DFT results

When the O atom (of those within 4 Å) whose 1s level changes most at an O vacancy holding one H (charge +1) in low-density amorphous InGaZnO<sub>4</sub> (5.53 g/cm³) is calculated with r2SCAN (remark: such values missed their lab check; a learned potential made the glass; some sites aren't minima in HSE06; some sites include a lasting rearrangement of the glass), the size of the quadrupole coupling C_Q of ¹⁷O (mean over 24 sites) is 3.86 MHz, the size of the quadrupole coupling C_Q of ¹⁷O (lowest of 24 sites) is 1.05 MHz, the size of the quadrupole coupling C_Q of ¹⁷O (highest of 24 sites) is 6.60 MHz, the scatter (1σ) of the size of the quadrupole coupling C_Q of ¹⁷O (over 24 sites) is 1.35 MHz, the size of the quadrupole coupling C_Q of ¹⁷O (mean over the 4 sites where it's bonded to 3 In and 1 Zn) is 3.20 MHz and the size of the quadrupole coupling C_Q of ¹⁷O (mean over the 5 sites where it's bonded to 1 In, 1 Ga and 1 Zn) is 4.87 MHz.